Calculated properties

rhombohedral CsBa₂IO₆ (space group No. 148); r²SCAN; E_form -1.84 eV per atom
triclinic C₈H₉CoNO₆ (space group No. 2); r2SCAN+rVV10; E_form -0.61 eV per atom
tetragonal WO₂I₂ (space group No. 123); r2SCAN+rVV10; E_form -1.33 eV per atom
AlSeBr7 (space group Pc); r2SCAN+rVV10; E_form -0.66 eV per atom
orthorhombic Mg₂Pt₃Ga₅ (space group No. 36); r²SCAN; E_form -0.61 eV per atom
tetragonal Ca₃Cu₂O₄F₂ (space group No. 139); r²SCAN; E_form -2.55 eV per atom
Sr2LaMn2O7 (space group I4/mmm); r2SCAN+U; E_form -2.88 eV per atom
MnCuZn2 (space group P4/mmm); r²SCAN; E_form -0.10 eV per atom
orthorhombic Zr₅CoPt₂ (space group No. 55); r²SCAN; E_form -0.64 eV per atom
tetragonal MgNbGe (space group No. 129); r²SCAN; E_form -0.36 eV per atom
tetragonal Ca₂Cu₃Ga₄Al (space group No. 115); r²SCAN; E_form -0.38 eV per atom
monoclinic Rb₄AuHBr₂ (space group No. 10); r2SCAN+rVV10; E_form -1.07 eV per atom
orthorhombic AgCu₄F₇ (space group No. 44); r²SCAN; E_form -1.48 eV per atom
cubic FrAu (space group No. 221); r²SCAN; E_form -0.30 eV per atom
tetragonal Ca₂PtCu₄Ge₃ (space group No. 115); r²SCAN; E_form -0.40 eV per atom
orthorhombic ZrPdZn₂ (space group No. 63); r²SCAN; E_form -0.47 eV per atom
orthorhombic Hf₂Ni₃Si₄ (space group No. 64); r²SCAN; E_form -0.76 eV per atom
C5H11Cl2NO2PtS (space group P1); r2SCAN+rVV10; E_form -0.45 eV per atom
orthorhombic MgAgAs (space group No. 62); r²SCAN; E_form -0.35 eV per atom
cubic Ba₄Ag₆F₁₉ (space group No. 197); r²SCAN; E_form -2.48 eV per atom
triclinic Rb(O₂)F₂ (space group No. 2); r2SCAN+rVV10; E_form -1.21 eV per atom
tetragonal CeMn₂Ge₂ (space group No. 139); r²SCAN; E_form -0.60 eV per atom
tetragonal CrNi₆Sn (space group No. 123); r²SCAN; E_form -0.04 eV per atom
orthorhombic Ca₂Pd₂Cu (space group No. 43); r²SCAN; E_form -0.56 eV per atom
PBr3 (space group Pnma); r2SCAN+rVV10; E_form -0.40 eV per atom
Mn2VGa (space group P4/mmm); r²SCAN; E_form -0.29 eV per atom
monoclinic CrVSe₃ (space group No. 11); r²SCAN; E_form -0.91 eV per atom
monoclinic Na₂CeCu₂Te₄ (space group No. 12); r2SCAN+rVV10; E_form -0.88 eV per atom
Ra2LuNbO6 (space group Fm-3m); r²SCAN; E_form -3.34 eV per atom
Ti4Ni15Pd (space group P4/mmm); r²SCAN; E_form -0.34 eV per atom
EuSi6ON8 (space group Imm2); r²SCAN; E_form -1.50 eV per atom
Tl2CuInF6 (space group Fm-3m); r²SCAN; E_form -2.13 eV per atom